Simulation summary

1. lead palladium bromide (Pb₂PdBr₆) in No. 14: HSE calculated minimum direct energy gap 2.16 eV
2. Rb3LaV2O8 in P-3m1: HSE calculated minimum direct energy gap 5.12 eV
3. Si₃B₂N₆ in No. 157: GGA-PBE calculated minimum direct energy gap 3.15 eV
4. iron vanadate (FeVO₄) in No. 5: r2SCAN+U calculated minimum direct energy gap 2.53 eV [experimental value: FeVO4 (phase I, P-1): band gap 2.1 eV]